Formula & Space group & System & Theory & Remark & Result \\
\hline
Rh5Pt4 & I4/mmm & +1.5% uniaxial strain along [110], other dimensions held & SevenNet-l3i5 (machine-learned potential) & - & energy relative to the unstrained cell 3.125 meV/atom; uniaxial stress, positive in tension 4.394 GPa \\
cubic NiPt$_3$Si$_8$ & Pm$\bar{3}$m & -1.2% (110) biaxial strain & AM05 & doubtful & energy relative to the unstrained cell 1.546 meV/atom \\
rhombohedral Al$_3$B$_4$N$_7$ & R3m & ε = +1% along [11$\bar{2}$0], all other strain components zero & PET-MAD-S 1.6 (machine-learned potential) & - & energy relative to the unstrained cell 1.230 meV/atom; uniaxial stress, positive in tension 4.878 GPa \\
M'-YTaO$_4$ & P2/c & strained +2.4% in shear between [010] and [001] & PET-OMAD-S+D3(BJ) (machine-learned potential) & - & energy relative to the unstrained cell 1.307 meV/atom; shear stress 1.472 GPa \\
C8H14O4 & P1 & -1% biaxial strain in the (010) plane & rVV10 & - & energy relative to the unstrained cell 0.125 meV/atom; mean in-plane stress, positive in tension -0.277 GPa \\
Hf3ZrO8 & I-42m & +2% biaxial strain in the (001) plane, other dimensions held & r2SCAN meta-GGA & - & energy relative to the unstrained cell 16.83 meV/atom; mean in-plane stress, positive in tension 11.61 GPa \\
zinc-blende InSb & F-43m & +1.6% biaxial strain in the (110) plane & r2SCAN meta-GGA & - & energy relative to the unstrained cell 4.596 meV/atom; mean in-plane stress, positive in tension 1.309 GPa \\
trigonal MgCdZn$_4$O$_6$ & P3 & ε$_{biax}$ = +3% in the (0001) plane, all other strains zero & DFT (PBEsol) & doubtful: two programs disagree under PBEsol & energy relative to the unstrained cell 19.03 meV/atom \\
orthorhombic CrFeIr$_2$ & Pmmm & +2% (001) biaxial strain & MACE-MPA-0 (machine-learned potential) & - & energy relative to the unstrained cell 18.02 meV/atom; mean in-plane stress, positive in tension 10.21 GPa \\
tetragonal MnCoFe$_2$ & P4/mmm & ε = +1.5% along [001], all other strain components zero & DFT (PBEsol) & doubtful & energy relative to the unstrained cell 2.137 meV/atom \\
Ba2WCuO6 & I4/mmm & +2% biaxial strain in the (001) plane, other dimensions held & SevenNet-0 (machine-learned potential) & - & energy relative to the unstrained cell 9.670 meV/atom; mean in-plane stress, positive in tension 5.144 GPa \\
tetragonal KAlSe$_2$ & I4/mcm & ε$_{biax}$ = +2.4% in the (001) plane, all other strains zero & PBEsol+D3(BJ) & - & energy relative to the unstrained cell 5.005 meV/atom; mean in-plane stress, positive in tension 1.551 GPa \\
monoclinic Mg$_3$Y$_2$Co$_2$ & C2/m & +1.5% (010) biaxial strain & MACE-MPA-0 (machine-learned potential) & - & energy relative to the unstrained cell 1.063 meV/atom; mean in-plane stress, positive in tension 0.518 GPa \\
monoclinic NaLiV$_2$Se$_3$S & C2/m & +3% (001) biaxial strain & DFT (PBEsol) & - & energy relative to the unstrained cell 13.44 meV/atom; mean in-plane stress, positive in tension 4.015 GPa \\
W3Si2 & P4/mbm & -1% biaxial strain in the (001) plane & HSE06 hybrid DFT & - & energy relative to the unstrained cell 3.823 meV/atom; mean in-plane stress, positive in tension -4.064 GPa \\
hexagonal Co$_4$PdCu & P$\bar{6}$ & ε = +1.6% along [11$\bar{2}$0], all other strain components zero & SevenNet-l3i5 (machine-learned potential) & - & energy relative to the unstrained cell 2.513 meV/atom; uniaxial stress, positive in tension 4.169 GPa \\
kesterite Cu$_2$ZnSnSe$_4$ & - & ε$_{biax}$ = +2.25% in the (110) plane, all other strains zero & SG4 & - & energy relative to the unstrained cell 9.866 meV/atom; mean in-plane stress, positive in tension 3.066 GPa \\
Ge4Sb2S7 & R-3m & -3% uniaxial strain along [1-100] & r2SCAN+rVV10 & - & energy relative to the unstrained cell 6.074 meV/atom; uniaxial stress, positive in tension -2.971 GPa \\
InCr4NiSe8 & F-43m & +1.5% uniaxial strain along [001] & MACE-MPA-0 (machine-learned potential) & - & energy relative to the unstrained cell 0.722 meV/atom; uniaxial stress, positive in tension 0.731 GPa \\
BaSr2Ti3O9 & P-3m1 & +2.4% biaxial strain in the (0001) plane, other dimensions held & rigid-ion Morse (force field) & - & energy relative to the unstrained cell 17.50 meV/atom; mean in-plane stress, positive in tension 8.892 GPa \\
monoclinic Ca$_2$ZnNSb & P2$_1$/m & +1% (100) biaxial strain & r2SCAN meta-GGA & - & energy relative to the unstrained cell 1.412 meV/atom; mean in-plane stress, positive in tension 1.077 GPa \\
hexagonal LaYO$_3$ & P$\bar{6}$m2 & -1.6% (0001) biaxial strain & MACE-MPA-0+D3(BJ) (machine-learned potential) & - & energy relative to the unstrained cell 7.206 meV/atom; mean in-plane stress, positive in tension -3.564 GPa \\
SrCaPt4Sb4 & P4mm & +1.5% biaxial strain in the (001) plane & MACE-MPA-0 (machine-learned potential) & - & energy relative to the unstrained cell 2.129 meV/atom; mean in-plane stress, positive in tension 0.955 GPa \\
Ru2Ge3 & R-3c & -0.5% biaxial strain in the (10-10) plane & MACE-MPA-0 (machine-learned potential) & - & energy relative to the unstrained cell 0.547 meV/atom; mean in-plane stress, positive in tension -1.017 GPa \\
monoclinic In$_8$Al$_2$P$_8$BiSb & Pm & +2% (010) biaxial strain & PET-OMat-S (machine-learned potential) & - & energy relative to the unstrained cell 7.489 meV/atom; mean in-plane stress, positive in tension 2.099 GPa \\
orthorhombic BaCaAl$_4$Se$_4$Te$_4$ & C222 & -0.75% [010] uniaxial strain & PET-OMAD-S (machine-learned potential) & - & energy relative to the unstrained cell 0.214 meV/atom; uniaxial stress, positive in tension -0.302 GPa \\
monoclinic CuAg$_5$Sn$_2$ & Pm & ε = -1.5% along [001], all other strain components zero & PET-OMat-S (machine-learned potential) & - & energy relative to the unstrained cell 1.204 meV/atom; uniaxial stress, positive in tension -1.400 GPa \\
cubic Mg$_6$SnSiNF & F$\bar{4}$3m & -0.8% [111] uniaxial strain & LDA+SOC & - & energy relative to the unstrained cell 0.352 meV/atom; uniaxial stress, positive in tension -0.902 GPa \\
NiAs-type AlAs & - & +2% [0001] uniaxial strain & HSE06 hybrid DFT & doubtful & energy relative to the unstrained cell 2.939 meV/atom \\
tetragonal Mg$_5$NiIn & P4/mmm & +1.5% (001) biaxial strain & PET-OMat-S (machine-learned potential) & - & energy relative to the unstrained cell 1.854 meV/atom; mean in-plane stress, positive in tension 0.935 GPa \\
Ba2YNbO6 & Fm-3m & +0.8% biaxial strain in the (001) plane & PET-OMAD-S (machine-learned potential) & - & energy relative to the unstrained cell 1.826 meV/atom; mean in-plane stress, positive in tension 2.420 GPa \\
Zn3V2O8 & R-3m & +1% biaxial strain in the (0001) plane & DFT (PBEsol) & - & energy relative to the unstrained cell 1.063 meV/atom; mean in-plane stress, positive in tension 2.001 GPa \\